Computed values

r2SCAN run on 3C-SiC (F-43m), Pd on Si's site finished: distance from the Pd atom to its nearest neighbour, C (charge -1) = 2.09 Å, displacement of the Pd atom from the lattice site (charge -1) = 0.01 Å